compound & space group & functional & maximum principal long-wavelength index of refraction & WDD single-effective-oscillator energy E$_o$ [eV] \\
\hline
CuBe4N3 & R-3m & r²SCAN+rVV10 with the gap of HSE06, with independent particles & 2.56 & 4.5 \\
AgAlP$_2$S$_6$ & P-31c, #163 & r²SCAN with the gap of HSE06, with independent particles & 2.65 & 6.0 \\